DFT results

## trigonal Hg₅ZnS₃Se₃ (P3m1), P_Se center (site 1 of 3), 1-in-9 replacement
HSE06 hybrid DFT results
computed gap between filled and empty levels: 0.000 eV

## trigonal Ta₂NbCN₂(112̄0) slab (P3m1), film 7.4 angstroms in thickness
r2SCAN meta-GGA results
mean distance to the nearest neighbour: 2.125 Å
distance between the film's outermost nuclei: 5.794 Å
shortest distance between two atoms: 2.001 Å

## tetragonal WIr₂In (P4/mmm), Pb_In center, 1-in-8 replacement
r2SCAN+SOC results
substitution energy: 1.78 eV

## monoclinic Cd₃Zn₄S₇ (Cm), V_Zn× center (site 2 of 4), relative to the pure elements, supercell of 28 atoms
MS1 results
remark: doubtful: it includes the strain energy of another functional's geometry
formation energy: 4.23 eV

## tetragonal YNi₂Zn₄(100) slab (I4/mmm), film 9.5 angstroms in thickness
r2SCAN+rVV10 results
surface energy: 1.60 J/m2

## tetragonal La₄Y₄Sc(100) slab (I4/mmm), film 10.6 angstroms in thickness
DFT (PBEsol) results
density of states within about 0.2 eV of the Fermi level: 1.849 states/eV per atom

## trigonal In₂PSb(101̄0) slab (P3̄m1), film 3.4 angstroms in thickness
r2SCAN meta-GGA results
remark: doubtful
density of states within about 0.2 eV of the Fermi level: 0.320 states/eV per atom

## Ba3Fe2O5Br2 (I213)
PBEsol+SOC results
remark: not the ground state
largest spin moment on one atom: 3.874 μB
largest orbital moment on one atom, in size: 0.016 μB

## tetragonal Ta₄AlSi (P4/mcc), Bᵢ× center, 24-atom supercell
r2SCAN+rVV10 results
density of states within about 0.4 eV of the Fermi level: 0.517 states/eV per atom

## monoclinic IrRhAl₄ (C2/m)
optB88-vdW results
density of states within about 0.2 eV of the Fermi level: 0.210 states/eV per atom

## monoclinic NiV₂O₆(001) slab (C2/c), film 10.6 angstroms in thickness
mBEEF results
ionization energy: 8.45 eV

## CsPdO6I (P312)
r2SCAN+D3(BJ)-ATM results
computed band gap: 2.04 eV